{"compound": "BaFe2Si2", "space_group": "#139", "system": "(101) slab, film thickness 11.4 Å", "method": "HISS", "work function [eV]": 3.92}
{"compound": "Ga5PAs3Sb", "space_group": "R3m", "system": "Bi substituting for As (site 1 of 3), 1 in 12", "method": "PBEsol+D3", "calculated electronic gap between occupied and empty levels [eV]": 0.000}